Q: What does PET-OMat-S (machine-learned potential) give for AlRhCo2 [P4/mmm] (remark: without LO-TO splitting)?
A: The highest optical phonon frequency at Γ is 329 cm-1.

Q: What does HSE06+D3 give for AuC2N3 [Cmcm] ((001)-plane biaxial strain: +2.4%) (remark: without LO-TO splitting)?
A: The highest optical phonon frequency at Γ is 2519 cm-1.